Computed values

GeH on HfSe2 | r²SCAN+rVV10 with HSE06 band edges (remark: unreliable, as it has next to no gap) | CBM of GeH relative to HfSe₂ 1.538 eV
Mo₃Si–Si(111) interface, with segregated F | DFT (r2SCAN) | specific interface energy γi -0.11 J m⁻²
CuPd(110)/LaInO₃(010) | r²SCAN+rVV10 | interface distance d_int 1.69 Å
Pnnm PtGe2(010) on R-3m CuCrO2(1-102) | r²SCAN+rVV10 with HSE06 band edges (remark: this method failed a lab check: a barrier's change between two metals on one substrate) | Schottky barrier height for electrons 1.58 eV | Schottky barrier height for holes 1.68 eV
Ni(111) [Fm3̄m]/TlInS₂(0001) [P6₃/mmc] stack | r²SCAN+rVV10 | shortest interatomic distance across the interface 2.59 Å | interface dipole barrier 1.13 eV
Fe(110)/Sr-terminated SrSnO₃(010) | r²SCAN+rVV10 with HSE06 band edges | Schottky barrier height for electrons 0.11 eV
TiZn₂–6H-SiC(0001) interface | DFT (r2SCAN) | specific interface energy γi 1.05 J m⁻²
crystalline Zr3Nb on amorphous Al2O3 | DFT (r2SCAN) (remark: a learned potential made the glass; this method failed its lab check) | effective work function 3.722 eV
HfO₂(100) [Pca2₁]/TaC(100) [Fm3̄m] stack | r²SCAN+rVV10 (remark: this method missed its lab check) | out-of-plane static εr of the film 18.6
amorphous SiO2/largely crystalline HfO2 with an oxide layer of 75% Ti and 25% Lu | DFT (r2SCAN) (remark: a learned potential made the glass) | threshold voltage shift ΔVth -0.099 V | thickness increase 2.477 Å | ΔE per cation vs. crystalline oxide 0.121 eV
Hf2Ni on Si(111) | r²SCAN with HSE06 band edges (remark: this method failed its lab check) | Schottky barrier height for electrons 0.39 eV | Schottky barrier height for holes 0.72 eV
GaAs0.4375P0.5625/Ge on Ge(110) | HSE06 + spin-orbit coupling | VBM of GaAs₀.₄₃₇₅P₀.₅₆₂₅ relative to Ge -0.752 eV | calculated band gap of GaAs₀.₄₃₇₅P₀.₅₆₂₅ 1.670 eV | calculated band gap of Ge 0.716 eV